First-principles data

| Crystal | Symmetry | Functional | Volume per atom [Å³/atom] |
|---|---|---|---|
| Hg₂STe | P3m1 | AM05 | 31.0 |